{"compound": "Co2 Ni1 Pd6", "space_group": "Fmmm, No. 69", "system": "(010) facet, 11.1 Å film", "method": "HSE06", "work function [eV]": 4.7}